Computed values

Rb2Au2NpTe4 (space group C2/m) by r2SCAN+rVV10 => states at the Fermi level per eV per atom of its element (Au 5d) 0.12, states at the Fermi level per eV per atom of its element (Np 6d) 0.11, states at the Fermi level per eV per atom of its element (Np 5f) 0.70, states at the Fermi level per eV per atom of its element (Te 5s) 0.005, states at the Fermi level per eV per atom of its element (Te 5p) 0.38
Sr2RhGa2 (space group C2/m) by r²SCAN => width of hyperbolic range 0.00 eV, mean interband ε2 from 800 to 2500 nm 32
TaNb2W (space group P4/mmm) by r²SCAN => interband ε2 (3 eV) 20, interband ε2 (5 eV) 21
CoCrRuO6 (space group P42nm) by r2SCAN+U => states at the Fermi level per eV per atom of its element (Co 3d) 0.078, states at the Fermi level per eV per atom of its element (Cr 3d) 0.24, states at the Fermi level per eV per atom of its element (Ru 4d) 0.49, states at the Fermi level per eV per atom of its element (O 2p) 0.096
La2YMnS5 (space group Cmc21) by r²SCAN => mean Bader basin volume (La) 21.4 Å³, mean Bader basin volume (Y) 14.3 Å³, mean Bader basin volume (Mn) 12.6 Å³, mean Bader basin volume (S) 26.8 Å³
Na4PbGe2Te6 (space group C2) by r2SCAN+rVV10 => electrons per atom (filled shells, Pb 6s) 2.0, band centre from the valence band top (filled shells, Pb 6s) -7.20 eV, electrons per atom (filled shells, Pb 6p) 1.8, electrons per atom (filled shells, Ge 4s) 1.4, band centre from the valence band top (filled shells, Ge 4s) -9.14 eV, electrons per atom (filled shells, Ge 4p) 2.5
Ba2Pd6GeTe (space group C2/m) by r²SCAN => reflectance (450 nm) 48 %, reflectance (550 nm) 49 %, reflectance (633 nm) 47 %, reflectance (650 nm) 46 %
VSbSe3 (space group Pnma) by r2SCAN+rVV10 => mean electron effective mass 1.40 m_e
Rb2HgBr (space group Cmcm) by r2SCAN+rVV10 => volume 41.9 Å³/atom
Li4RuSiO6 (space group C2) by r²SCAN => site moments (Ru) 1.16 μB
ZrRh3Si2 (space group C2/m) by r²SCAN => mean Bader basin volume (Zr) 14.0 Å³, mean Bader basin volume (Rh) 17.9 Å³, mean Bader basin volume (Si) 11.4 Å³
Ag2InSnSe4 (space group Pmn21) by HSE => calculated band gap with spin-orbit coupling 0.00 eV
Rb2YbBr4 (space group I4/mmm) by r2SCAN+rVV10 shifted to the HSE06 gap => refractive index at 589 nm (across c) 1.70, refractive index at 589 nm (along c) 1.67
Ti6Ni5Cu (space group P-1) by r²SCAN => states at the Fermi level per eV per atom of its element (Ti 3d) 0.92, states at the Fermi level per eV per atom of its element (Ni 3d) 0.40, states at the Fermi level per eV per atom of its element (Cu 3d) 0.15
Ba6BiSb2At3 (space group C2/m) by r2SCAN+rVV10 => nearest neighbours (Ba–Sb) 3.43 Å, nearest neighbours (Ba–Bi) 3.46 Å, nearest neighbours (Ba–At) 3.77 Å
FrBe2(BO3)F2 (space group R32) by r²SCAN => electron density of states mass 0.45 m_e, effective density of conduction states at 300 K 7.7e+18 per cm³, distance to the next conduction band 2.06 eV, hole mass 3.7 m_e, hole density of states mass 6.7 m_e, effective density of valence states at 300 K 4.4e+20 per cm³
Sr3AgAu3 (space group C2/m) by r²SCAN => volume 27.8 Å³/atom
LaRhPdAu (space group Pmmm) by r²SCAN => field gradient Vzz (La) 6.51 ×10²¹ V/m², field gradient's asymmetry (La) 0.63, quadrupole coupling size (La) 32.4 MHz, highest NQR line (La) 6.66 MHz, field gradient Vzz (Rh) -9.66 ×10²¹ V/m², field gradient's asymmetry (Rh) 0.19
Zr2AtCl5 (space group Amm2) by r2SCAN+rVV10 => mean electron effective mass 2.10 m_e
RbLaPuCl6 (space group P-31c) by r2SCAN+U => volume 36.7 Å³/atom
Y2AlSn2 (space group P4/mbm) by r²SCAN => mean Bader charge (Y) 1.51 e, mean Bader charge (Al) 0.24 e, mean Bader charge (Sn) -1.63 e
Co2ZnGa (space group P4/mmm) by r²SCAN => colour CIELAB (L*) 77, colour CIELAB (a*) -2, colour CIELAB (b*) 4, colour CIELAB (C*) 4
RbFe2SnBr8 (space group P1) by r2SCAN+U+rVV10 => electrons per atom (filled shells, Sn 5p) 1.5, electrons per atom (filled shells, Br 4p) 5.5, band centre from the valence band top (filled shells, Br 4p) -2.06 eV
UBr2Cl (space group Cmcm) by r2SCAN+rVV10 => net magnetic moment 0.75 μB/atom
TlCuCoCl6 (space group P1) by r2SCAN+U+rVV10 shifted to the HSE06 gap => refractive index at long wavelengths 2.32, electronic permittivity 5.39, refractive index at 589 nm 2.04, birefringence at long wavelengths 0.130, birefringence at 589 nm 0.151, onset of direct absorption at 1 per μm 1.37 eV
K4Pu2Br9 (space group P-3c1) by r2SCAN+U => mean Bader charge (K) 0.86 e, mean Bader charge (Pu) 1.76 e, mean Bader charge (Br) -0.77 e
Mg2RhSi (space group P63/mmc) by r²SCAN => nearest neighbours (Rh–Si) 2.41 Å, nearest neighbours (Mg–Si) 2.81 Å
La2AgSn8 (space group P4/mmm) by r²SCAN => interband ε2 (3 eV) 12, interband ε2 (5 eV) 5.9
YAuTe2 (space group Ima2) by r2SCAN+rVV10 shifted to the HSE06 gap => refractive index at long wavelengths 4.53, electronic permittivity 20.5, refractive index at 589 nm 3.49, birefringence at long wavelengths 1.569, birefringence at 589 nm 1.449, onset of direct absorption at 1 per μm 0.90 eV
La4RhGe (space group C2/c) by r²SCAN => volume 29.4 Å³/atom
Ta6VW5 (space group Immm) by r²SCAN => net magnetic moment 0.00 μB/atom
LiSrBO3 (space group P21/c) by HSE => calculated band gap 6.23 eV; vs measured: LiSrBO3 (P21/c): optical gap 5.81 eV (powder, sol-gel phosphor host, Gd-doped samples studied, diffuse reflectance)